Simulation summary

amorphous In-Ga oxide (In:Ga = 3:1), O atom (bonded to 3 In and 1 Ga; 3.08 Å from the defect) at interstitial H (charge -1; as H on metal; nearest metals In at 1.8 Å, In at 2.3 Å, Ga at 2.4 Å, Ga at 2.6 Å and Ga at 2.9 Å) by LAK on r2SCAN geometries (remark: such values missed their lab check; a learned potential made the glass; it may ionize in a larger cell; usually not the lowest form at this charge) => ¹⁷O C_Q -2.21 MHz
splitting of surface-bound SiH3N(CH3)2 into surface-bound SiH2N(CH3)2 and one hydrogen adatom on the Si termination of C54-TiSi2(111) precovered with CH3CH(CH3)O at an areal density of 4.4 nm⁻², 1.36 nm² cell by RPBE//rev-vdW-DF2 (remark: the layer has a lower arrangement that the search missed; the surface itself rearranges; counts from the reactant's rearranged layer; the top may be too high, as its layer is in a higher form than the reactant's; the search may have missed a lower arrangement of the layer) => saddle-point energy with respect to the gaseous reactant 3.14 eV
gaseous chloromethane (CH3Cl), Cl atom (bonded to C), isolated molecule by all-electron r2SCAN ΔSCF on r2SCAN+rVV10 geometries => EB(Cl 2p3/2) − EB(Cl 2p3/2, Cl bonded to H in HCl gas) -1.14 eV
ZrSiO4 (I4_1/amd, tetragonal), Al-H pair (Al_Si–H_i), charge -1, spin 1/2, about C1 symmetry, nucleus: Si with 4 O at 1.62 to 1.63 Å, 2.98 Å from the atom with the most spin by HSE06 hybrid DFT (remark: this charge is never the stable one) => local spin population from Voronoi analysis 0.000 electrons
MgCl2(10-14), ligand transfer Cl* + SiI(CH3)3 → I* + SiCl(CH3)3, which hands I to a top Mg atom (originally bonded to 5 Cl), 1.56 nm² cell by r2SCAN+rVV10 (remark: not checked against measurements; includes a rearrangement after desorption) => energy to desorb the gaseous product -0.01 eV
hydroxylated α-Al2O3(0001), with 15.3 bridging OH per nm², band of the O-H stretch of OH bonded to two Al (the lower in wavenumber of 2 such; one mode per cell) at the reacting site before the step O-H* + SiPh(OMe)3 → O-SiPh(OMe)2* + MeOH, 1.4 nm² cell by rev-vdW-DF2 (remark: not checked against measurements) => infrared band strength per cell for out-of-plane polarisation 6.2 km/mol
an extra Ag atom in amorphous GeSe, mean over cells' lowest sites by HSE06 on r2SCAN geometries (remark: not checked against measurements; a learned potential made the glass; a charge between them is left out, as it didn't stay on the guest) => (1+/1-) defect level above the top of the valence band 0.69 eV
the reaction HfF2* + H* → HfF* + HF* on Si-terminated HfSi(210) (axes b < c < a) by harmonic transition-state theory on r2SCAN+rVV10//rev-vdW-DF2 (remark: the same calculation in rev-vdW-DF2 missed its lab check on barriers) => log10 of the forward rate constant in s⁻¹ at 200 °C, per site at unit coverages -15.3, log10 of the forward rate constant in s⁻¹ at 300 °C, per site at unit coverages -10.1, log10 of the forward rate constant in s⁻¹ at 400 °C, per site at unit coverages -6.4, log10 of the reverse rate constant in s⁻¹ at 300 °C, per site at unit coverages 10.9
ZnF2(101), reaction Zn* + F* + Sn(acac)2(g) → Zn(acac)* + SnF(acac)(g) at a top Zn atom (originally bonded to 5 F), 1.32 nm² cell by rev-vdW-DF2//r2SCAN+rVV10 (remark: not checked against measurements) => reaction energy of ligand uptake -0.64 eV
Si2N2O (Cmc2_1, orthorhombic), B-O pair (B_Si–O_N), charge -1, spin 1/2, about C1 symmetry, nucleus: O with 2 Si at 1.62 to 1.63 Å, part of the defect, 2.8 Å from the atom with the most spin by HSE06 hybrid DFT (remark: this charge is never the stable one) => principal component of A(¹⁷O) with the smallest absolute value -0.15 MHz, ¹⁷O HFC principal value Aii (second largest in magnitude) 0.47 MHz, ¹⁷O principal hyperfine coupling constant (largest in magnitude) 0.55 MHz, core-polarisation term of the isotropic ¹⁷O HFCC 0.00 MHz
single tungsten adatom on Cu(111) whose surface layer is a quarter Ga by transition-state theory on PBEsol with r2SCAN+rVV10's prefactor (remark: not checked against measurements; functionals disagree on its spin; the added element's arrangement is assumed; the prefactor is assumed, and may be tenfold off) => Γex per path for adatom exchange with a surface atom at 25 °C 160 s⁻¹, Γex per path for adatom exchange with a surface atom at 100 °C 16000 s⁻¹, Γex per path for adatom exchange with a surface atom at 250 °C 2.8e+06 s⁻¹, Γex per path for adatom exchange with a surface atom at 400 °C 5.1e+07 s⁻¹
amorphous indium-zinc oxide (2:1 In:Zn), In atom (bonded to 6 O; 3.57 Å from the defect) at interstitial H (charge +1; as a hydroxyl; nearest metals In at 2.6 Å, In at 2.7 Å, In at 2.7 Å, Zn at 2.8 Å and In at 2.9 Å) by r2SCAN meta-GGA (remark: such values missed their lab check, which had only other elements; a learned potential made the glass; includes a lasting rearrangement of the glass) => ¹¹⁵In quadrupolar coupling constant C_Q -143 MHz, quadrupolar asymmetry parameter ηQ 0.85
anatase (TiO2), He at an interstitial site, in the lowest form on its migration path by HSE06 hybrid DFT (remark: not checked against measurements) => relaxation volume of the defect with charge 0 2.4 Å³
AlSb, substitutional C impurity at the Al site, charge -1 by r2SCAN meta-GGA => on-site IFC of C (isotropic) 7.8 eV/Å²
Ge(111):H (one H per top Ge atom) after 0.8 nm⁻² of the H is displaced by Cl, 1.25 nm² cell by rev-vdW-DF2//r2SCAN+rVV10 (remark: r2SCAN+rVV10 missed its lab check on level shifts) => ΔE_vac vs. the unmodified surface (referenced to the potential deep in the slab) 0.30 eV
pristine (0001) face of beta-Si3N4, band of the symmetric Si-C stretch of CH3 bonded to Si (one mode per cell) at the reacting site after the step SiMe3(NMe2) → SiMe3* + NMe2*, 1.5 nm² cell by rev-vdW-DF2 (remark: the product may have lower forms) => d_avg of the bonds involved in the stretching mode 1.878 Å
NbN (P-6m2, hexagonal), substitutional Ag impurity at the Nb site by PBEsol on r2SCAN geometries (remark: not checked against measurements) => Ag impurity formation energy, referenced to bulk Ag and bulk Nb 4.92 eV
amorphous InGaZnO4 with 6.9 OH per nm², band of the O-H stretch of hydrogen-bonded OH bonded to Ga and In (one mode per cell) at the reacting site before the step O-AlCl2* + H2O → O-AlCl(OH)* + HCl (earlier: AlCl3 monomer binds at O-H and loses Cl as HCl), 1.2 nm² cell by DFT (PBEsol) (remark: not checked against measurements; one small patch, and a learned potential made the glass) => infrared band strength per cell for out-of-plane polarisation 15 km/mol
a free-standing (100) film of 6 cation layers cut from non-polar orthorhombic (Pbcn) Hf0.5Zr0.5O2, indexed on a 4.9 × 5.7 × 5.2 Å cell, Hf and Zr in alternate planes, bare by HSE06 on r2SCAN+rVV10 geometries (remark: not checked against measurements; it may have no barrier to the lower form; only metastable) => surface energy per unit area (mean of both faces) 1.88 J/m^2, energy above the bulk monoclinic (P21/c) polymorph 664.3 meV per cation, absolute vacuum-level difference between the two surfaces 0.00 eV
SiH2I2 on clean Ni(111), coverage 1.20 per nm², intact by r2SCAN+rVV10 (remark: this method missed its lab check; at best metastable, as a reacted form is lower in r2SCAN+rVV10) => adsorption energy E_ads (negative = exothermic) -1.21 eV
O adatom on Al/Ir-terminated IrAl(110) pre-dosed with Al at 11.7 nm⁻², 1.02 nm² cell by rev-vdW-DF2 => shortest adsorbate-to-substrate O–Al bond distance 1.85 Å
amorphous indium-zinc oxide (1:5 In:Zn), O atom (bonded to 4 Zn; 2.93 Å from the defect) at an O vacancy with one H 2.3 Å away (charge -1; as H on metal; the missing O was bonded to 1 In and 4 Zn; the metals nearest to the vacant site are Zn at 1.5 Å, Zn at 1.7 Å, Zn at 2.0 Å, Zn at 2.4 Å and In at 2.4 Å) by LAK on r2SCAN geometries (remark: such values missed their lab check; a learned potential made the glass; it may ionize in a larger cell; metals trap two of the electrons, and in HSE06 such forms are almost never as stable as charge +1; the sign means little, as η is near 1) => ¹⁷O C_Q -2.82 MHz
2×1-reconstructed 3C-SiC(001) surface, otherwise fully H-terminated, reaction H(g) + CH3* → CH4(g) (abstraction by a radical) at a surface Si atom, a neighbouring Si bears H, 1.52 nm² cell by HSE06-D3(BJ)//r2SCAN+rVV10 (remark: not checked against measurements; the surface has already gained unpaired spins) => adsorption energy before reaction (negative if bound) -0.58 eV
(101) surface of α-cristobalite SiO2 with 4.9 Q³ silanols/nm², band of the O-H stretch of OH bonded to Si (one mode per cell) at the reacting site before the step Y-O-H* + HfCl4 → Y-O-HfCl3* + HCl (earlier: YCp3 binds at O-H and loses Cp as CpH, then H2O replaces the grafted group's Cp with OH, releasing CpH (twice)), 1.6 nm² cell by r2SCAN+rVV10 (remark: not checked against measurements; one OH had gained or lost an atom beforehand, which the equation doesn't show; noisy force constants) => infrared band strength per cell for out-of-plane polarisation 8.1 km/mol
clean monoclinic HfO2(-111), ordered monolayer of the carboxylic acid C7HF5O2 (R-COOH → RCOO* + H*, R = pentafluorophenyl, H* on a surface anion) by BEEF-vdW on rev-vdW-DF2 geometries (remark: this kind of calculation missed its lab check) => molecular surface concentration (2.29 or 3.44, whichever has the lower energy per molecule) 2.29 molecules/nm²
adsorbed MoBr4 on tetragonal MoSi2(112) (Si termination, 19.4 Mo/nm² preadsorbed), 1.24 nm² cell by r2SCAN+rVV10//rev-vdW-DF2 (remark: the same calculation in rev-vdW-DF2 missed its lab check on clean surfaces; a bond is so stretched that an adsorbate may be little more than its pieces; an adsorbed state may be short-lived; it may split as it lands) => E_ads (negative if bound) -8.42 eV
Bi monomer at a close-packed step on Au(100) by transition-state theory on RPBE with r2SCAN+rVV10's prefactor (remark: the same calculation in r2SCAN+rVV10 missed its lab check on barriers) => adatom jump rate per path on the terrace at 25 °C 0.49 s⁻¹, adatom jump rate per path on the terrace at 100 °C 160 s⁻¹, adatom jump rate per path on the terrace at 250 °C 120000 s⁻¹, adatom jump rate per path on the terrace at 400 °C 4.6e+06 s⁻¹
bare GaN(10-10), band of the rock of CH3 bonded to Si (mixed with the antisymmetric Si-C stretch of CH3 bonded to Si; the 2nd highest in wavenumber of 3 such; one mode per cell) at the reacting site after the step SiMe3(NMe2) → SiMe3* + NMe2*, 1.0 nm² cell by DFT (PBEsol) (remark: not checked against measurements; the product may have lower forms; rough, from few k-points) => integrated IR absorption intensity per cell, summed over both in-plane polarisations 53 km/mol
splitting of chemisorbed CH3C(CH3)NCHCHN into adsorbed CH3C(CH2)NCHCHN and a hydrogen adatom on Al-terminated NiAl(100) by r2SCAN+rVV10//rev-vdW-DF2 (remark: not checked against measurements) => ΔE_rxn (species adsorbed separately) -0.48 eV
W (Im-3m, cubic), Be diffusion via vacancies, on W's site, paired with a vacancy of W by PBEsol on r2SCAN geometries (remark: not checked against measurements) => Em (3D) 1.74 eV, highest transition-state energy among the impurity hops, referenced to the ground-state impurity–vacancy complex 0.30 eV, solute–vacancy binding energy (positive = attractive) 0.01 eV
SnS2(1L)/Al2Se3(1L) stack (polar Al2Se3, α-In2Se3 prototype), 1×1 on 1×1 cells, the polar layer strained to fit, as the polar layer's dipole switches from away from SnS2 to toward it by rev-vdW-DF2 with spin-orbit coupling (remark: not checked against measurements; rough, as the gap is nearly or fully closed) => ΔVBO (SnS2 VBM − polar-layer VBM) -1.050 eV, variation of the conduction band offset (CBO), taken as SnS2 minus the polar layer -1.112 eV, atom-averaged electrostatic potential shift, SnS2 minus polar layer 1.073 V
amorphous Ga2O3, O atom (bonded to 3 Ga; 2.68 Å from the defect) at an O vacancy (charge +2; the missing O was bonded to 3 Ga; nearest metals Ga at 2.1 Å, Ga at 2.2 Å, Ga at 3.0 Å, Ga at 3.1 Å and Ga at 3.3 Å) by HSE06 on r2SCAN geometries (remark: such values missed their lab check; a learned potential made the glass) => ¹⁷O C_Q 6.70 MHz